Calculated properties

| compound | system | theory | remark | result |
|---|---|---|---|---|
| molecular O2 trapped interstitially in an amorphous In/Ga/Zn oxide, In:Ga:Zn = 3:1:2 | site beside a cavity, triplet O2 when q = 0, no metal–O bond at either end | hybrid DFT (HSE06) | a learned potential made the glass; not checked against measurements, and a related check on crystals missed; one site in one model; includes a lasting rearrangement of the glass | U_eff -0.64 eV |
| hydrogen interstitial close to the amorphous Hf0.5Zr0.5O2/amorphous SiO2 interface | site in a-Hf0.5Zr0.5O2 at 4.5 Å from interface no. 1, bound to 1 O in the +2 state and to 1 Hf plus 1 Zr in the -2 state | hybrid DFT (HSE06) | one site in one model; the H stays a proton, with its electrons on the stack's own atoms; this method missed its lab check | U_eff = E(q+1) + E(q−1) − 2E(q) at q = +1 5.03 eV |
| an O vacancy near the interface of SiO2 on GaN(1-100) | 2.2 Å into the amorphous SiO2 from interface 2, at a site bonded to 2 Si | HISS | one site in one model; the same calculation in HSE06 missed its lab check | U_eff = E(q+1) + E(q−1) − 2E(q) at q = +1 0.03 eV |
| interstitial O in amorphous In-Ga oxide (In:Ga = 1:5) | at a site where it rests at charge 0 as a peroxide ion, with O bonded to Ga at 1.85 Å, Ga at 2.34 Å, and O bonded to Ga at 1.96 Å, In at 2.18 Å | DFT (r2SCAN) | a learned potential made the glass; not checked against measurements, and a related check on crystals missed; a single hole may be bound too weakly; one site in one model; includes a lasting rearrangement of the glass | U_eff -0.24 eV |
| molecular O2 trapped interstitially in an amorphous In/Ga/Zn oxide, In:Ga:Zn = 4:1:1 | void-edge site that at charge 0 holds triplet O2 bound end-on to Zn, O–Zn = 2.33 Å, distal O not bonded to a metal | DD-PBE0 | a learned potential made the glass; not checked against measurements, and a related check on crystals missed; one site in one model | U_eff -0.14 eV |
| a regular C-C bond near the interface of SiO2 on the polar faces of 4H-SiC (model 4) | 1.1 Å into the 4H-SiC from interface 1, the Si face, (0001), of 4H-SiC against SiO2, at a site bonded to 1 C + 3 Si | hybrid DFT (HSE06) | one site in one model; this method missed its lab check | U_eff = E(q+1) + E(q−1) − 2E(q) at q = -1 -0.64 eV |
| N-doped amorphous In-Zn-O (one N_O, In:Zn = 1:1) | first coordination shell of the O site before defect formation: Zn 1.96 Å, In 2.09 Å, In 2.14 Å, Zn 2.22 Å | HISS | a learned potential made the glass; not checked against measurements, and a related check on crystals missed; a single hole may be bound too weakly; one site in one model; includes a lasting rearrangement of the glass | U_eff 0.42 eV |
| interstitial O in amorphous Ga-Zn oxide (Ga:Zn = 1:1) | at a site where it rests at charge 0 as a peroxide ion, with O bonded to Zn at 1.99 Å, Ga at 2.01 Å, and O bonded to Ga at 1.89 Å | DD-PBE0 | a learned potential made the glass; not checked against measurements, and a related check on crystals missed; a single hole may be bound too weakly; one site in one model; includes a lasting rearrangement of the glass | U_eff -0.51 eV |